DFT results

Task: estimate the DFT (PBEsol) result for PdGaF6 in P-1.
Answer: cell volume per atom 12 Å³ per atom

Task: estimate the HSE06 hybrid DFT result for a gallium-on-germanium substitution (GaGe) (site 1 of 3) in HfCo6Ge4Si2 in P312 (1 in 12) (remark: doubtful: the cells may differ in a second way, such as a distortion that only some of them made, so their differences needn't come from the stated change).
Answer: density of states within about 0.4 eV of the Fermi energy 0.306 states/eV per atom

Task: estimate the DFT (PBEsol) result for In2Au2Sn in P2_1/m.
Answer: formation energy from the elements -0.2 eV/atom

Task: estimate the HISS result for the ordered Mg0.5Zn0.5O(100) surface in P4/nmm (9.0 Å film).
Answer: electron affinity χ 2.8 eV

Q: What does HISS give for the TiIrCoGe(100) surface in I-4m2 (5.8 Å film)?
A: The computed energy band gap is 0.0 eV.

Q: What does PET-MAD-S 1.6 (machine-learned potential) give for the LaC8(10-11) surface in P6/mmm (12.7 Å film)?
A: The E_surf is 0.8 J/m².

Q: What does DFT (PBEsol) give for Y4N2BrCl5 in Cm?
A: The directionally averaged hole effective mass (harmonic mean) is 2.348 m0 and the mixing energy relative to Y2NCl3 and Y2NBr3 in the C2/m structure is -2.117 meV/atom.

Task: estimate the BEEF-vdW result for a neutral S vacancy (site 2 of 2) in Mg3S2Se in Cc (48-atom cell, from the pure elements).
Answer: formation enthalpy 4.5 eV

Task: estimate the SevenNet-0 (machine-learned potential) result for a lead-on-sodium substitution (PbNa) (site 1 of 2) in Na2LiTlCl6 in R3 (1 in 6).
Answer: energy of substitution 0.5 eV

Q: What does r2SCAN+D4 give for ZnSb2 in P4_32_12?
A: The computed maximum gap around the Fermi energy is 1.020 eV and the computed energy separation between the highest filled and lowest empty states is 1.020 eV.

Task: estimate the SG4 result for a lead-on-indium substitution (PbIn) (4-fold site) in SrPt2In2 in P-1 (1 in 12).
Answer: density of states within about 0.4 eV of the Fermi energy 0.472 states/eV per atom

Q: What does HSE12s give for the Cs2PtH4(100) surface in P4_2/mnm (9.1 Å film)?
A: The electron affinity χ is 1.0 eV.

Q: What does HISS give for the Si7C(100) surface in I-42m (7.8 Å film)?
A: The electron affinity χ is 4.7 eV.

Q: What does HSE06 hybrid DFT give for neutral antisite copper on the aluminum sublattice (CuAl) (site 4 of 4) in CuAl7 in P4/mmm (32-atom cell, Al-rich) (remark: doubtful: it includes the strain energy of another functional's geometry)?
A: The formation enthalpy is -0.3 eV.

Q: What does r2SCAN+D3(BJ) give for P substituting for Se (site 4 of 4) in Pt5SSe4Te5 in P3m1 (1 in 12)?
A: The cell parameter a is 3.878 angstrom, the unit cell dimension c is 25.48 angstrom, the average distance from the impurity site to the 3 nearest atoms is 2.447 angstrom and the relative change in volume per atom is -0.864 %.

Q: What does HSE06 hybrid DFT give for a neutral Pt vacancy (next to 3 Ni and 9 Pt) in CoPt2Ni2 in R3m (35-atom cell) (remark: doubtful: the cells may be in different spin or electronic states, so their differences needn't come from the stated change)?
A: The total magnetic moment per cell is 30.76 μB and the maximum atom-resolved spin moment is 2.266 μB.

Task: estimate the DFT-LDA result for a carbon-on-nitrogen substitution (CN) (site 2 of 2) in Ga7N2P2As3 in P1 (1 in 4) (remark: doubtful: it includes the strain energy of another functional's geometry).
Answer: energy of substitution 2.2 eV

Task: estimate the MACE-MPA-0 (machine-learned potential) result for BaFeRhP2 in I-4m2.
Answer: cell volume per atom 19 Å³ per atom

Q: What does HISS give for TaMoS3Se in P3m1?
A: The density of states within about 0.4 eV of the Fermi energy is 0.284 states/eV per atom.

Q: What does DFT (PBEsol) give for a neutral Nb vacancy in BiNbO4 in I41/a (24-atom cell) (remark: doubtful)?
A: The total magnetic moment per cell is 0.159 μB and the maximum atom-resolved spin moment is 0.014 μB.

Q: What does r2SCAN meta-GGA give for the (001) surface plane of LiScF4 (lithium scandium tetrafluoride) in I4_1/a (7.5 Å film)?
A: The electron affinity χ is 3.0 eV.

Q: What does DFT-LDA give for a thin (0001)-oriented layer of Mn3Co (about 8 Å thick)?
A: The electron work function is 5.3 eV.

Q: What does mBEEF give for the Mo3N2(10-11) surface in R-3m (4.9 Å film)?
A: The electron work function is 4.5 eV.

Q: What does r2SCAN meta-GGA give for a neutral yttrium monovacancy (VY) (site 2 of 3) in LaY5As6 in C2/m (36-atom cell)?
A: The average nearest-neighbor outward relaxation at the defect site is 0.072 angstrom and the max. displacement of host atoms is 0.080 angstrom.